* α-quartz SiO2 (#154), Sn incorporated on the Si sublattice neighboring a missing O atom (SnSi–VO), charge +1, spin 1/2, about C1 symmetry, nucleus: O with 1 Si at 1.60 Å and 1 Sn at 1.94 Å, 1.94 Å from the atom with the most spin: HSE06 hybrid DFT (remark: this charge is never the stable one) local p-channel spin population (PAW-sphere projection) 0.061 electrons
* monoclinic HfO2 (#14), Cu at an interstitial site (Cu_i), charge 0, spin 1/2, about C1 symmetry, nucleus: O with 4 Hf at 2.12 to 2.30 Å, 2.86 Å from the atom with the most spin: HSE06 hybrid DFT (remark: this charge is never the stable one) local p-channel spin population (PAW-sphere projection) 0.032 electrons